Calculated properties

threefold-coordinated Si atom with one dangling bond and three O neighbours, near the interface between SiO2 and Si0.75Ge0.25(110) strained to the Si lattice, 4.3 Å into the amorphous SiO2 from interface 2, total charge 0, reaction: Si-Cl + H2O → Si-OH + HCl
functional: r2SCAN+rVV10
remark: one path at one site in one model; an end point may not be fully relaxed; not checked against measurements
E(initial) w.r.t. isolated passivated site (q = 0) + gas-phase H2O: -0.36 eV
transition-state energy relative to the isolated neutral passivated site and gas-phase H2O: 0.62 eV
E_final − [E(isolated neutral passivated site) + E(H2O, gas)]: 0.11 eV

a Ga dangling bond (backed by three N) near the interface of SiO2 on the polar faces of GaN, 0.7 Å into the GaN from interface 1, the Ga face, (0001), of GaN against SiO2, total charge 0, reaction: among the atoms of Ga-F + H2O, a step that breaks Ga-O, Ga-F and O-H and forms Ga-O, Ga-O and F-H
functional: r²SCAN
remark: one path at one site in one model; an end point may not be fully relaxed; may include a change elsewhere in the stack; not checked against measurements
E(initial) w.r.t. isolated passivated site (q = 0) + gas-phase H2O: -1.56 eV

Si3≡Si• dangling bond near the SiO2/Si(001) interface, 0.7 Å into the Si from interface 2, total charge 0, reaction: Si-H + H2O → Si-OH + H2
functional: HISS
remark: one path at one site in one model; not checked against measurements
E(initial) w.r.t. isolated passivated site (q = 0) + gas-phase H2O: -0.09 eV
transition-state energy relative to the isolated neutral passivated site and gas-phase H2O: 1.75 eV
E_final − [E(isolated neutral passivated site) + E(H2O, gas)]: -0.24 eV

silicon dangling bond with three carbon back bonds near the interface between SiO2 and the polar surfaces of 4H-SiC, 0.8 Å into the 4H-SiC from interface 1, the Si face, (0001), of 4H-SiC against SiO2, total charge 0, reaction: Si-F + H2O → Si-OH + HF
functional: r2SCAN+rVV10
remark: one path at one site in one model; not checked against measurements
E(initial) w.r.t. isolated passivated site (q = 0) + gas-phase H2O: -0.55 eV
transition-state energy relative to the isolated neutral passivated site and gas-phase H2O: 2.06 eV
E_final − [E(isolated neutral passivated site) + E(H2O, gas)]: -0.12 eV

Si_2O≡Si dangling bond near the Si(001)/HfO2 interface, 0.4 Å into the Si from interface 1, the upper (001) face of Si against HfO2, total charge 0, reaction: Si-F + H2O → Si-OH + HF
functional: r²SCAN
remark: one path at one site in one model; an end point may not be fully relaxed; not checked against measurements
E(initial) w.r.t. isolated passivated site (q = 0) + gas-phase H2O: -0.07 eV
E_final − [E(isolated neutral passivated site) + E(H2O, gas)]: 0.60 eV